{"formula": "In6Ga2Bi", "sg": "C2/m", "xc": "hybrid DFT (HSE06)", "remark": "doubtful", "density of states within about 0.2 eV of the Fermi energy [states/eV per atom]": 0.387}
{"formula": "FeSn (iron monostannide)", "sg": "Cmmm", "measured": "FeSn (P6/mmm): ordered moment 1.55 μB (for Fe, 4.2 K)", "xc": "DFT-PBEsol", "density of states within about 0.4 eV of the Fermi energy [states/eV per atom]": 0.922, "spin polarization near the Fermi level [%]": -36.63, "largest atomic spin magnetic moment [μB]": 1.806}
{"formula": "CaRuP", "sg": "P4/nmm", "xc": "DFT-PBEsol", "remark": "without LO-TO splitting", "highest Γ-point phonon frequency [cm^-1]": 343}
{"formula": "Ag5In3", "sg": "P3m1", "case": "Pt substituting for Ag (site 3 of 5), 1 in 20", "xc": "DFT (r2SCAN)", "a [Å]": 3.104, "unit cell dimension c [Å]": 19.14, "average distance from the dopant site to its 12 nearest neighbors [Å]": 2.956, "volume change per atom [%]": -0.422}
{"formula": "Fe7GaN2", "sg": "Fm-3m", "case": "neutral Fe vacancy (12-fold site), 40-atom cell", "xc": "SCAN+rVV10", "density of states within about 0.4 eV of the Fermi energy [states/eV per atom]": 0.677, "spin polarization near the Fermi level [%]": -67.42, "largest atomic spin magnetic moment [μB]": 3.080}
{"formula": "MgRh6SiAs3", "sg": "P-6m2", "case": "neutral As vacancy, 33-atom cell, from the pure elements", "xc": "DFT-PBEsol", "defect formation energy [eV]": 2.60}
{"formula": "Mn2Ge", "sg": "P63/mmc", "case": "Ge-site Sb (Sb_Ge), on 1 of 12 sublattice sites", "xc": "MACE-MPA-0 (machine-learned potential)", "substitutional energy [eV]": 0.80}
{"formula": "RhCo", "sg": "C2/m", "case": "(0 0 1) slab, 4.3 Å slab", "xc": "DFT (r2SCAN)", "work function φ [eV]": 4.72}
{"formula": "ordered Sn0.25Si0.25Ge0.5", "sg": "Pmm2", "case": "neutral Sn-on-Si antisite (Sn_Si) (site 3 of 3), 32-atom supercell", "xc": "r2SCANh", "theoretical largest energy gap near the Fermi level [eV]": 0.500, "theoretical E_gap (HOMO-LUMO) [eV]": 0.500}
{"formula": "Ca2Nb2O7", "sg": "Fd-3m", "case": "Fe substituting for Nb, 1 in 8", "xc": "r2SCAN+rVV10", "substitutional energy [eV]": 6.60}
{"formula": "In5NP3As", "sg": "Cm", "case": "(0 1 0) slab, 6.1 Å slab", "xc": "HISS", "theoretical Eg^dir [eV]": 1.885}
{"formula": "ordered TaVSi2As1.5P0.5", "sg": "I4mm", "xc": "GAM", "V/N [Å³/atom]": 14.0}